DFT results

* Pb5Sn2S5Se2 (space group #8), neutral selenium antisite on the sulfur site (site 2 of 5), 42 atoms per supercell, pure elements as reference: DFT-LDA (remark: doubtful: it includes the strain energy of another functional's geometry) energy of formation 0.1 eV
* Sn3Si13 (space group Cm), As substituting for Si (site 5 of 13), 1 in 26: DFT (PBEsol) (remark: doubtful: it relaxed to a cell whose proportions differ from the given one's by over 8%) energy of substitution 0.4 eV
* Y6C3Se2 (space group C2/m): HSEsol density of states within about 0.4 eV of the Fermi energy 0.330 states/eV per atom
* Ti3VMn4 (space group #123): r2SCAN meta-GGA (remark: doubtful: the average over energy may be far from the value at the Fermi level itself, and can even change the other way) density of states within about 0.4 eV of the Fermi energy 1.020 states/eV per atom
* Sn5Ge5Si2 (space group #6), antimony on the germanium site (next to 2 Ge and 2 Sn), 1 in every 10 substituted: mBEEF (remark: doubtful: it includes the strain energy of another functional's geometry) energy of substitution 0.4 eV
* Ca4Mg3 (space group R-3), neutral Ca interstitial, 28-atom cell: DFT (PBEsol) density of states within about 0.4 eV of the Fermi energy 0.899 states/eV per atom
* La8Sb5Te (space group #82), neutral antimony monovacancy (site 2 of 2), supercell of 28 atoms: r2SCAN meta-GGA average nearest-neighbor outward relaxation at the defect site 0.030 Å, max. displacement of host atoms 0.082 Å
* strontium zirconium selenide (010) (space group #62), slab thickness = 7.9 Å: HSE06 hybrid DFT theoretical lowest direct band-gap energy E_dir 2.165 eV
* palmierite-type Ba3Nb2O8, germanium on the niobium site, 1 in every 4 substituted: r2SCAN meta-GGA energy of substitution 6.1 eV
* Zr2Pt2GaBi (110) (space group #122), slab thickness = 4.5 Å: MS0 (remark: doubtful: it includes the strain energy of another functional's geometry) surface energy 1.6 J/m²
* La6BiSe5 (space group #12), chlorine on the selenium site (site 1 of 3), 1 in every 15 substituted: DFT (PBEsol) energy of substitution 0.6 eV
* HfWN (11-20) (space group #156), slab thickness = 7.8 Å: r2SCAN+D3(BJ) electron work function 3.3 eV
* Sr6AlSb2 (10-10) (space group #189), slab thickness = 22.4 Å: optPBE-vdW electron work function 2.9 eV
* 1T-hafnium disulphide, zinc on the hafnium site, 1 in every 9 substituted: DFT-LDA (remark: doubtful: the moment doesn't fit the electron count, so bands are partly filled on this k-mesh) net μ_spin per cell 0.562 μ_B, maximum spin magnetic moment on a single atom 0.040 μ_B
* Pd2InO4 (space group #15), gallium on the indium site, 1 in every 4 substituted: DFT (PBEsol) energy of substitution 0.1 eV
* K2AuIBr4 (space group #12): DFT (PBEsol) formation energy referenced to the C2/m phases of K2AuI5 and K2AuBr5 2.797 meV atom⁻¹